First-principles data

With r2SCAN+rVV10, we obtain for Pd₄Pt₄Sn [I4/mmm] a modulus of rigidity (G) of 59 GPa and a Young's modulus of elasticity of 164 GPa.